Computed values

* tetragonal Ga3Bi [P4mm], In_Bi, 1 in 8: r2SCAN meta-GGA near-Fermi-level density of states (DOS, window half-width ≈ 0.4 eV) 0.393 states/eV per atom
* triclinic Pd5Bi2 [P-1]: r2SCAN meta-GGA near-Fermi-level density of states (DOS, window half-width ≈ 0.4 eV) 0.464 states/eV per atom
* rhombohedral Zr2Ti2VN5 [R-3m]: r2SCAN meta-GGA unit-cell parameter a 3.083 Å, c lattice constant 37.66 Å
* monoclinic CdInGaO4 [Cm], Ag_Cd, 1 in 4: HSE06 hybrid DFT calculated widest band gap in the vicinity of the Fermi level 1.472 eV, calculated energy of the lowest unoccupied state relative to the highest occupied state 1.472 eV, total spin magnetic moment of the cell 1 μB, largest local spin magnetic moment μ_spin 0.520 μB
* Li2In2STe3 [C2], I substituting for Te (site 1 of 2), 1 in 12: r2SCAN meta-GGA substitution energy E_sub 0.69 eV
* orthorhombic RuCoAl2 [Cmmm]: r2SCAN meta-GGA near-Fermi-level density of states (DOS, window half-width ≈ 0.4 eV) 0.520 states/eV per atom, G_VRH 127.0 GPa, Hill-averaged Young's modulus 315.9 GPa, isotropic Poisson ratio (VRH) 0.244, isotropic aggregate V_P 7.216 km s⁻¹, isotropic aggregate V_S 4.202 km s⁻¹
* tetragonal ZrPt2Si2 (100) surface [P4/nmm], 5.8 Å film: r2SCAN+SOC near-Fermi-level density of states (DOS, window half-width ≈ 0.2 eV) 0.592 states/eV per atom
* monoclinic LaCoC (010) surface [P21/c], 6.2 Å film: DFT-LDA conduction band minimum below the vacuum level 2.59 eV